1. gaseous ZnClBr⁻, doublet, anion of: bromochlorozinc: ωB97X-D3(BJ) Hirshfeld charge on the Zn atom 0.02 e, Hirshfeld charge on the Cl atom -0.51 e, Hirshfeld charge on the Br atom -0.52 e, Hirshfeld spin population on the Zn atom 0.78, Hirshfeld spin population on the Cl atom 0.10, Hirshfeld spin population on the Br atom 0.12
2. reaction MoO2Cl2* + SiH3* → MoO2Cl* + SiH3Cl* on Si-terminated hexagonal MoSi2(10-11): harmonic transition-state theory on RPBE//rev-vdW-DF2 (remark: further bonds break past the saddle) log10 of the forward rate constant in s⁻¹ (200 °C, per site at unit coverages) -0.4, log10 of the forward rate constant in s⁻¹ (300 °C, per site at unit coverages) 1.9, log10 of the forward rate constant in s⁻¹ (400 °C, per site at unit coverages) 3.4, log10 of the backward rate constant in s⁻¹ (300 °C, per site at unit coverages) 1.5
3. isolated Co adatom on the bare GaN(10-10) surface: r2SCAN+rVV10 (remark: this method missed its lab check on metal adatoms; functionals disagree on its spin) adsorption energy from the free atom (negative if bound) -2.801 eV
4. hexagonal wurtzite GaN(0001) slab between the Ta-terminated (111) surfaces of two TaC electrodes shorted together, 8 cation planes across the film, misfit taken up by straining the rock-salt TaC, single-domain configuration: r2SCAN+rVV10 (remark: not checked against measurements; an interface reacted; a band edge is near the Fermi level in r2SCAN+rVV10, so carriers may spill into the film) out-of-plane zero-field polarization of the structure in the film's middle (counted from the layered hexagonal structure) 133.1 μC/cm², electric displacement field in the film's middle 132.2 μC/cm²
5. reaction of adsorbed N,N'-dimethylacetamidinate with adsorbed H2O2 to give adsorbed N,N'-dimethylacetamidine and adsorbed OOH on Ir(111), HMe-amd: N,N'-dimethylacetamidine, Me-amd: N,N'-dimethylacetamidinate: r2SCAN+rVV10//rev-vdW-DF2 (remark: not checked against measurements) reaction energy (each species adsorbed separately) 0.11 eV
6. β-Si3N4(0001) with 6.0 NH2 and 6.0 NH per nm², N atom (in C3H12HfN3; bonded to 2 C and Hf) of the adsorbed product of the step N-Hf(NH2)(NEtMe)2* + NH3 → N-Hf(NH2)2(NEtMe)* + HNEtMe (earlier: Hf(NEtMe)4 binds at N-H and loses NEtMe as HNEtMe, then NH3 replaces the grafted group's NEtMe with NH2, releasing HNEtMe), coverage 0.67 per nm²: r2SCAN ΔSCF on r2SCAN+rVV10 geometries (remark: its lab check passed, but had no case like this; the product may have lower forms) core-level N 1s binding energy (from the vacuum level of the adsorbate-free surface, calibrated to one measured line) 401.43 eV, core-level N 1s binding-energy shift (relative to the substrate's own line) 1.01 eV, initial-state part of the N 1s shift (relative to the substrate's own line) 0.68 eV, final-state (screening) part of the N 1s shift (relative to the substrate's own line) 0.33 eV
7. amorphous indium-gallium oxide (2:1 In:Ga), O atom (bonded to 4 In; 3.03 Å from the defect) at an O vacancy (charge 0; the missing O was bonded to 3 In and 1 Ga; nearest metals In at 1.7 Å, In at 2.0 Å, Ga at 2.2 Å, In at 2.7 Å and Ga at 3.3 Å): DFT-r2SCAN (remark: such values missed their lab check; a learned potential made the glass; includes a lasting rearrangement of the glass) quadrupole coupling C_Q of ¹⁷O 1.06 MHz, field-gradient asymmetry η 0.29
8. biaxially strained (+1.5%) clean Si(001)-(2×1), reaction Al (adatom) + Si (top layer) → Al (top layer) + Si (adatom) (an adatom's exchange into the top layer), 2.44 nm² surface cell: rev-vdW-DF2//r2SCAN+rVV10 (remark: not checked against measurements; a bare dimer is flat rather than buckled in some state; a higher saddle may lie on the way; its electronic state is in doubt; on this stretched face a flat dimer may be lower) activation barrier 1.13 eV, reverse barrier 0.67 eV
9. rutile-phase TiO2 containing 1 Sc and 1 Ta in place of Ti atoms per 16 formula units, lowest arrangement found, stress-free, space group Fmm2, the ideal rutile cell's axes a ≤ b, single domain at 0 K and fixed strain: r2SCAN+rVV10 with PBEsol's Born charges and ε∞ (remark: this method missed its lab check; a very soft mode makes the permittivity uncertain along one axis; functionals disagree over twofold along one direction; functionals disagree on how polar it is; the cell is polar, so this may be a frozen ferroelectric's response; its symmetry isn't settled; undoped rutile TiO2 comes out much too soft) lowest principal static permittivity 790, middle principal static permittivity 2090, highest principal static permittivity 2930
10. the transition state of the gas-phase addition OsO4 + HCHO → OsO2(HCOO)(OH), singlet path: ωB97X-D3(BJ) magnitude of the imaginary frequency 1199 cm-1, total Hirshfeld charge on the first reactant's atoms -0.11 e
11. low-density non-crystalline InGaZnO4 (mass density 4.75 g/cm³), Zn atom (with a share of the trapped electrons; neighbours O at 1.95, 2.04 and 2.04 Å; nearest metal Ga at 2.55 Å; 1.67 Å from the defect) at an O vacancy (charge 0; the missing O was bonded to 1 Ga and 2 Zn; nearest metals Ga at 1.5 Å, Zn at 1.7 Å, Zn at 2.8 Å, In at 3.1 Å and Ga at 3.6 Å): LAK ΔSCF on r2SCAN geometries (remark: not checked against measurements; a learned potential made the glass) core-level Zn 2p binding-energy shift (relative to its element's mean in the defect-free film) 0.04 eV
12. gaseous LuMe3⁺, doublet, cation of: trimethyllutetium: ωB97X-D3(BJ) Hirshfeld charge on the Lu atom 1.05 e, least positive Hirshfeld charge on one methyl ligand -0.17 e, most positive Hirshfeld charge on one methyl ligand 0.29 e, Hirshfeld spin population on the Lu atom 0.14, lowest Hirshfeld spin population on one methyl ligand 0.02, highest Hirshfeld spin population on one methyl ligand 0.82
13. Mo (Im-3m, #229), unsupported (111) film with a thickness of 0.91 nm, made, 10 monolayers, 300 K, transport along [10-1]: PBEsol + non-self-consistent spin-orbit coupling on rescaled r2SCAN geometries (remark: not checked against measurements) ballistic conductance per width (Fermi level shifted by -0.2 eV) 8.22 G₀/nm, ballistic conductance per width (Fermi level shifted by -0.1 eV) 7.24 G₀/nm, ballistic conductance per width (Fermi level shifted by +0.1 eV) 6.61 G₀/nm, ballistic conductance per width (Fermi level shifted by +0.2 eV) 5.72 G₀/nm
14. monoclinic HfO2 (P2_1/c, #14), chromium on the hafnium site, charge -2, spin 2, about C1 symmetry, nucleus: Cr with 4 O at 1.98 to 2.13 Å, part of the defect and with the most spin: PBEsol on HSE06 geometries (remark: transition-metal guests' couplings missed their lab check; the orbital term is left out, and may be large) isotropic ⁵³Cr hyperfine coupling a 11.8 MHz, axial ⁵³Cr hyperfine coupling b (A∥ = a + 2b) -4.78 MHz
15. gaseous Ti(SiH3)4: PBE0-D3(BJ) (remark: a species has a lower, rearranged form) dipole moment 0.01 D, HOMO energy -7.31 eV, calculated HOMO-LUMO gap 4.07 eV, zero-point energy 242.8 kJ/mol, standard entropy at 298 K 514 J/(mol K), harmonic wavenumber of the strongest infrared band 795 cm-1
16. first intermediate in the aqueous cleavage of the Si-O bond of SiF3-OSi(NH2)3 (a cluster model of silicon oxynitride) by water (helped by H3PO4), 3 further explicit waters, etchant at 1 mol/L, associative path; at this point: adduct: B3LYP-D4/C-PCM Si-O distance (bond to the leaving group) 1.634 Å
17. Si-I, complex formed by a silicon vacancy and a fluorine interstitial defect, N↑ − N↓ equivalent to 0 μB at q = +1 and 1 μB at q = 0: DFT-HSE06 (remark: such energies were too low in their lab check) vertical emission energy if radiative (electron capture at charge +1) 0.68 eV, vertical photoionization energy (electron release from charge 0) 0.96 eV, vertical emission energy if radiative (hole capture at charge 0) 0.18 eV, vertical photoionization energy (hole release from charge +1) 0.46 eV
18. adsorbate-free Rh (111) facet, intact adsorbed TaF5, at a coverage of 1.01/nm²: r2SCAN on r2SCAN+rVV10 geometries work function with the adsorbate 6.02 eV
19. D024 TiNi3, relaxed using the r2SCAN functional: DFT-HSE06 ballistic conductance per area (across the (0001) plane) 0.234 ×10¹⁵ S/m², ballistic conductance per area (across the (10-10) plane) 0.163 ×10¹⁵ S/m², ballistic conductance per area (across the (11-20) plane) 0.163 ×10¹⁵ S/m², ballistic conductance per area (across the (10-11) plane) 0.178 ×10¹⁵ S/m²
20. amorphous In-Ga-Zn oxide (In:Ga:Zn = 1:1:2), O atom (bonded to 2 In and 1 Zn; 3.26 Å from the defect) at interstitial H (charge -1; as a hydroxyl; nearest metals In at 2.5 Å, In at 2.6 Å, Zn at 2.6 Å, Zn at 2.8 Å and In at 2.9 Å): LAK on r2SCAN geometries (remark: such values missed their lab check; a learned potential made the glass; metals trap two of the electrons, and in HSE06 such forms are almost never as stable as charge +1) quadrupole coupling C_Q of ¹⁷O 6.09 MHz
21. cyclo[C(CH2CH2)CH(O)CHCHCHCH](ads) + O(ads) → cyclo[C(CH2CH)CH(O)CHCHCHCH](ads) + OH(ads) on Ru(10-11): optB88-vdW//rev-vdW-DF2 (remark: not checked against measurements) reaction energy (each species adsorbed separately) 0.24 eV
22. dissociative attachment of a free electron to RhOBr2 (gas phase, products RhOBr⁻ and Br): ωB97M-V//ωB97X-D3(BJ) (remark: not checked against measurements; unsure, as CCSD(T) disagrees) thermochemical threshold energy at 0 K -0.94 eV
23. baddeleyite (ZrO2), aluminum on the zirconium site, charge 0, spin 1/2, about C1 symmetry, nucleus: Zr with 7 O at 2.03 to 2.34 Å, 2.34 Å from the atom with the most spin: PBEsol on HSE06 geometries (remark: a lower, rearranged state exists; the isotropic part lacks core polarization) axial ⁹¹Zr hyperfine coupling b (A∥ = a + 2b) 0.45 MHz
24. Pt8Al21 (I41/a): r2SCAN+rVV10//rev-vdW-DF2 harmonic enthalpy of formation at 298 K -0.791 eV/atom
25. clean (110) surface of RuAl, surface Ru atom (bonded to 6 Al and 4 Ru, and to P of the adsorbate; 0.1 Å above the adsorbate-free surface's top heavy atom) beside intact adsorbed PCl3, at a coverage of 1.00/nm²: RPBE ΔSCF on r2SCAN+rVV10 geometries (remark: its lab check passed, but had no case like this; its calibration, in a metal, may not carry over; at best metastable, as a reacted form is lower) core-level Ru 3d5/2 binding energy (from the Fermi level, calibrated to one measured line) 279.11 eV
26. gas-phase electron–SiHCl2 collision process yielding the SiHCl⁺ fragment ion, a neutral Cl atom and 2 free electrons: CCSD(T)//ωB97X-D3(BJ) (remark: not checked against measurements) thermochemical threshold energy at 0 K 12.46 eV
27. bare (110) face of tungsten, reaction C5H13O2Si* + H2O → C5H14O2Si + OH* at a full inhibitor layer of trimethoxy(propyl)silane (bound by Si(nPr)(OMe)3 → SiC5H13O2* + CH2O* + ½ H2; 2.0 per nm²), 1.48 nm² slab cell, gas phase at 10 Pa: transition-state theory on r2SCAN+rVV10 (remark: this method missed its lab check on layers' densities and losses; a higher saddle may lie on the way; the loss may only thin the layer; the reference surface relaxed to a lower form) log10 of the net rate per site in s⁻¹, ignoring competing reactions (150 °C) -0.1, log10 of the net rate per site in s⁻¹, ignoring competing reactions (250 °C) 1.7, log10 of the net rate per site in s⁻¹, ignoring competing reactions (350 °C) 2.4, log10 of the net rate per site in s⁻¹, ignoring competing reactions (450 °C) 2.3
28. Pt2Ga (Pmma, #51), r2SCAN-relaxed structure, b < c < a: DFT-PBEsol mean Fermi velocity 3.80 ×10⁵ m/s
29. Fe(CO)2 + I channel of gas-phase FeI(CO)2 dissociation: PBE0-D3(BJ)//ωB97X-D3(BJ) (remark: not checked against measurements) bond dissociation energy at 0 K 3.09 eV
30. methylated amorphous SiO2 (a model of SiOCH), with 2.8 Si-CH3 and 1.4 OH per nm², reaction O-H* + Hf(NMe2)4 → O-Hf(NMe2)3* + HNMe2 (Hf(NMe2)4 = tetrakis(dimethylamido)hafnium) at a full inhibitor layer of butylphosphonic acid (bound by BuPO3H2 + OH* → PC4H10O3* + H2O; 0.7 per nm²), 1.45 nm² cell: HSE06-D3(BJ)//r2SCAN+rVV10 (remark: not checked against measurements; one patch of a glass that a learned potential made; the slab may have a lower form) reaction energy (from the separated reactants to the adsorbed products) -1.70 eV, reaction energy (from the separated reactants to the separated products) -1.05 eV
31. AlN(10-10) with full NH2 coverage of the surface Al sites and full H coverage of the surface N sites (one per site), reaction N-AlCl2* + NH3 → N-AlCl(NH2)* + HCl (co-reactant's ligand exchange; following N-H* + AlCl3 → N-AlCl2* + HCl; the grafted Al is bonded to one N and two NH2 of the surface), 0.93 nm² surface cell: HSE06-D3(BJ)//r2SCAN+rVV10 (remark: r2SCAN+rVV10 missed its lab check on barriers; a higher saddle may lie on the way) activation barrier (from the adsorbed state) 0.91 eV, transition-state energy (relative to the separated reactants) 0.39 eV, reverse barrier (from an intermediate) 0.78 eV, overall barrier (largest rise from any state to a later one, desorption included) 1.64 eV
32. AlMe3 adsorbed on Si0.5Ge0.5(100), with OH on each dimer's Si and H on its Ge, on alternate sides of the row, coverage 0.82 per nm², reacted: split into AlC2H7O (with OH from the surface, unbound) and CH3 (on Si), 1 Al-C bond opened: rev-vdW-DF2//r2SCAN+rVV10 (remark: not checked against measurements; one random arrangement of the alloy; counts from the monomer, though the vapour can be largely dimers; other products may be lower) reactive adsorption energy from the gas (negative if exothermic) -1.62 eV